Simulation summary

crystal & symmetry & case & method & remark & result \\
\hline
WMo2Si6 & C222 & - & DFT (PBEsol) & - & volume 13 Å³ per atom \\
CaMo2O4 & I41/amd & - & WC & - & largest single-site spin moment (m_max) 1.593 μB \\
CaMgPd2Ga2 & P-3m1 & - & PET-OMAD-S (machine-learned potential) & - & elastic stiffness constant C44 24.65 GPa; Poisson's ratio from the Hill-averaged bulk and shear moduli 0.319; longitudinal sound velocity vl (polycrystalline) 4.088 km/s; vt (polycrystal) 2.107 km/s; Debye temperature from elastic constants 264.6 K \\
RuPtAgAl3 & #38 & in the RuPtCuAl3 lattice & BEEF-vdW & - & density of states within about 0.2 eV of the Fermi energy 0.469 states/eV per atom \\
MgPb3Sn2Te6 & #156 & - & PET-OMAD-S (machine-learned potential) & - & Voigt–Reuss–Hill shear modulus 20.76 GPa; polycrystalline Young's modulus (Hill) 53.50 GPa; elastic stiffness constant C11 67.13 GPa; elastic stiffness constant C12 23.18 GPa; elastic stiffness constant C13 35.08 GPa; elastic stiffness constant C33 58.35 GPa \\
LiBeAs & P63mc & - & r2SCAN0 & - & computed energy gap 2.8 eV \\
Ta2VCo2Ru & #12 & - & DFT (r2SCAN) & - & D_calc 12.80 g/cm³; average nearest-neighbor distance ⟨dNN⟩ 2.515 angstrom; lattice constant a 8.157 angstrom; cell parameter along the b axis 4.929 angstrom; c lattice constant 4.812 angstrom; ∠(a, c) of the conventional cell 122.1 ° \\
LiHfPtAl & F-43m & - & B1WC & - & computed energy gap 2.1 eV \\
La2ZnPtO6 & #148 & - & DFT (PBEsol) & - & effective mass of electrons 1.45 m_e \\
Ga3P2As & #31 & in the Al3P2As lattice & hybrid DFT (HSE06) & - & computed minimum direct band gap 2.085 eV \\
MgTe & F-43m & -1% biaxial strain in the (111) plane & DFT (r2SCAN) & - & E_strain 1.314 meV per atom; average in-plane stress (tensile positive) -0.678 GPa \\
CsGeTeS2 & #1 & - & DFT (PBEsol) & - & volume 34 Å³ per atom \\
Fe3Al & Fm-3m & +1% biaxial strain in the (001) plane & DFT (r2SCAN) & - & frequency of the lowest Γ-point optical mode (negative values denote imaginary frequencies) 176.1 cm⁻¹ \\
W2Nb2GeSi7 & #99 & - & DFT (PBEsol) & without LO-TO splitting & highest phonon wavenumber at q = 0 (without LO–TO splitting) 413 cm⁻¹ \\
Y2ScPt6Pd3 & #12 & (010) plane strained biaxially by +1.5% & hybrid DFT (HSE06) & - & volume 17 Å³ per atom \\
ScPd2Mg2 & #164 & in the ScPd2In2 lattice & SCAN+rVV10 & - & density of states within about 0.2 eV of the Fermi energy 0.533 states/eV per atom \\